| Crystal | Symmetry | Method | E_f [eV/atom] |
|---|---|---|---|
| LiTlS₂ | #122 | r²SCAN | -0.76 |
| Zr₂PdSi₂ | #12 | r²SCAN | -0.98 |
| BiScSe | #129 | r2SCAN+rVV10 | -1.19 |
| ZnSc6S4 | Cmcm | r²SCAN | -1.63 |
| RaNi₄O₈ | #166 | r2SCAN+U | -1.23 |
| C₁₀H₁₀F₂O₄S₂ | #2 | r2SCAN+rVV10 | -0.43 |
| La4RuGe | C2/c | r²SCAN | -0.50 |
| Ta₃Cu₃N | #227 | r²SCAN | -0.41 |
| Fe₂WAl | #123 | r²SCAN | -0.03 |
| NiCr₂S₄ | #12 | r²SCAN | -0.89 |
| Zr₂TiTe₄ | #12 | r2SCAN+rVV10 | -1.02 |
| HfNi2Si2 | I4/mmm | r²SCAN | -0.77 |
| Rh2MnPb | Fm-3m | r²SCAN | -0.28 |
| Mn₃Pd₄Pt | #65 | r²SCAN | -0.50 |
| ZrPS | Immm | r²SCAN | -1.47 |
| Ni₃AuGa₂ | #123 | r²SCAN | -0.25 |
| ScNiAs | #186 | r²SCAN | -1.06 |
| CsLiPuBr₅ | #15 | r2SCAN+U | -1.94 |
| YI2Cl | C2/m | r2SCAN+rVV10 | -1.96 |
| Y₃CoBi | #11 | r2SCAN+rVV10 | -0.50 |
| BaZn₂Ga | #166 | r²SCAN | -0.28 |
| Bi₂Cr₃O₈ | #186 | r2SCAN+U | -1.85 |
| Pd3Pt2Zn3 | Immm | r²SCAN | -0.46 |
| NiRhSe₆ | #2 | r²SCAN | -0.25 |
| TlCuMnTe₂ | #119 | r2SCAN+rVV10 | -0.37 |
| NaMg(SO4)2 | P-3m1 | r²SCAN | -1.77 |
| TaWTeSe3 | Pm | r2SCAN+rVV10 | -0.63 |
| Ba₄Mg₃Au₂ | #12 | r²SCAN | -0.37 |
| CaRhIrSi2 | I-4m2 | r²SCAN | -1.04 |
| CsMn(SeO₄)₂ | #12 | r²SCAN | -1.23 |
| HfCo₄Al₈ | #139 | r²SCAN | -0.44 |
| ε-Ag2V4O11 | C2/m | r²SCAN | -2.12 |